First-principles data

formula; space group; functional; formation energy from the elements [eV atom⁻¹]; lab value
Mg2CdZnO4; P3m1; MACE-MPA-0 (machine-learned potential); -2.0; -
rhombohedral AlSb2Sc; R3m, no. 160; PET-OMat-S (machine-learned potential); -0.2; -
cubic GeMg2; -; vdW-DF2; -0.3; formation enthalpy = -0.398 eV/atom (cubic, 298 K)
monoclinic LiPSe2; C2/m, no. 12; DFT-PBE; -0.5; -